Calculated properties

According to PBE, Bi2RuAlO6 (P4/mmm) has a V/N of 11.8 Å³/atom.